Simulation summary

Formula, Symmetry, System, Functional, Effective mass of electrons [m0]
ordered Hf0.5Zr0.5O2, Pc, -0.8% (001) biaxial strain, PBEsol, 1.68